DFT-r2SCAN predicts that SrCu3S3 (space group R-3, no. 148) has a quadrupole coupling size (Cu) of 6.85 MHz, a highest NQR line (Cu) of 3.48 MHz, a field gradient Vzz (S) of -2.17 ×10²¹ V/m², a field gradient's asymmetry (S) of 0.39, a quadrupole coupling size (S) of 3.64 MHz and a highest NQR line (S) of 1.86 MHz. DFT-r2SCAN predicts that RbZnRhF6 (space group Imma, no. 74) has a quadrupole coupling size (Zn) of 12.4 MHz, a highest NQR line (Zn) of 3.72 MHz, a field gradient Vzz (Rh) of 5.64 ×10²¹ V/m² and a field gradient's asymmetry (Rh) of 0.18. DFT-r2SCAN gives LuBi2O4I (space group P4/mmm, no. 123) a quadrupole coupling size (Bi) of 227 MHz, a highest NQR line (Bi) of 37.9 MHz, a field gradient Vzz (O) of 5.95 ×10²¹ V/m², a field gradient's asymmetry (O) of 0.82, a quadrupole coupling size (O) of 3.68 MHz and a highest NQR line (O) of 1.00 MHz. DFT-r2SCAN predicts that BaZn3Al2 (space group Cmcm, no. 63) has a quadrupole coupling size (Al) of 1.85 MHz and a highest NQR line (Al) of 0.497 MHz. DFT-r2SCAN gives La2Y2Ge2N (space group I4/mmm, no. 139) a quadrupole coupling size (N) of 1.58 MHz and a highest NQR line (N) of 1.18 MHz. DFT-r2SCAN gives Mo2GaB (space group P63/mmc, no. 194) a quadrupole coupling size (Ga) of 41.0 MHz, a highest NQR line (Ga) of 20.5 MHz, a field gradient Vzz (B) of -0.11 ×10²¹ V/m², a field gradient's asymmetry (B) of 0.00, a quadrupole coupling size (B) of 0.107 MHz and a highest NQR line (B) of 0.053 MHz. DFT-r2SCAN gives PdCuAu5 (space group Cmmm, no. 65) a quadrupole coupling size (Cu) of 6.65 MHz and a highest NQR line (Cu) of 3.35 MHz. DFT-r2SCAN predicts that Ca3Pt9B2As (space group P-3m1, no. 164) has a quadrupole coupling size (As) of 48.7 MHz and a highest NQR line (As) of 24.4 MHz. r2SCAN+U predicts that CsVF5 (space group C2/c, no. 15) has a quadrupole coupling size (V) of 13.6 MHz and a highest NQR line (V) of 2.92 MHz. DFT-r2SCAN gives MnNiAl12 (space group Amm2, no. 38) a quadrupole coupling size (Ni) of 2.59 MHz and a highest NQR line (Ni) of 1.44 MHz. r2SCAN+rVV10 gives La2GeI2 (space group R-3m, no. 166) a quadrupole coupling size (Ge) of 1.18 MHz, a highest NQR line (Ge) of 0.197 MHz, a field gradient Vzz (I) of 0.103 ×10²¹ V/m², a field gradient's asymmetry (I) of 0.00, a quadrupole coupling size (I) of 1.72 MHz and a highest NQR line (I) of 0.516 MHz. DFT-r2SCAN gives KBC4O8 (space group Cmcm, no. 63) a quadrupole coupling size (B) of 0.484 MHz and a highest NQR line (B) of 0.244 MHz.